Simulation summary

Compound; Space group; Case; Functional; Result
NaSbTe2; P63/mmc; -; r²SCAN; formation enthalpy -0.51 eV/atom
ThScIn2Sn4; P4/mmm; no spin; r2SCAN+rVV10; "calculated density 8.22 g/cc; energy of cohesion 4.12 eV/atom; D(E_F) 0.494 per eV per atom"
RbSrCl3; R-3; -; r2SCAN+rVV10; low-frequency dielectric constant 4.6
CsTaB6O12; R-3; -; r2SCAN+rVV10; "calculated density 3.89 g/cc; decomposition energy ΔE_d (compound minus competing phases) 36 meV/atom; energy of cohesion 6.75 eV/atom"
strontium rhodium oxide SrRh2O4; Pmmn; -; G₀W₀@r2SCAN; "smallest direct energy gap from single-shot GW with r²SCAN orbitals and eigenvalues 2.87 eV; difference between the direct and fundamental band gaps (G0W0 from r2SCAN) 0.08 eV"
thallium mercury rhodium fluoride TlHg2RhF6; P-1; -; r²SCAN; "calculated density 8.16 g/cc; energy of cohesion 3.00 eV/atom"
AgInSiTe4; Pc; -; HSE06; computed smallest direct band-gap energy E_g,dir 1.88 eV
ZnSiSbAs; Cc; -; r2SCAN+rVV10; formation enthalpy -0.12 eV/atom